{"formula": "Hf2TiNb4N7", "sg": "No. 44", "xc": "GGA-PBEsol", "lattice constant a [Å]": 3.086, "lattice parameter b [Å]": 4.393, "lattice parameter c [Å]": 21.91, "crystal density [g/cm3]": 9.777, "average nearest-neighbour interatomic distance [Å]": 2.169, "smallest first-neighbour distance of hafnium [Å]": 2.171}
{"formula": "Heusler MnNi2Sn", "sg": "No. 225", "measured": "a = 6.05 Å (L2_1 Heusler)", "xc": "GGA-PBEsol", "lattice constant a [Å]": 5.962, "crystal density [g/cm3]": 9.121, "average nearest-neighbour interatomic distance [Å]": 2.582, "smallest first-neighbour distance of manganese [Å]": 2.582, "longest Mn bond length in the first coordination shell [Å]": 2.582}
{"formula": "Fe2IrNi5", "sg": "No. 139", "case": "at p = 8 GPa", "xc": "GGA-PBE", "lattice constant a [Å]": 5.016, "lattice parameter c [Å]": 7.189, "crystal density [g/cm3]": 10.97, "average nearest-neighbour interatomic distance [Å]": 2.508}
{"formula": "ZrHfN2", "sg": "Pmmn", "xc": "GGA-PBE", "lattice constant a [Å]": 3.171, "lattice parameter b [Å]": 5.468, "lattice parameter c [Å]": 5.496, "crystal density [g/cm3]": 10.38, "average nearest-neighbour interatomic distance [Å]": 2.271, "smallest first-neighbour distance of zirconium [Å]": 2.304}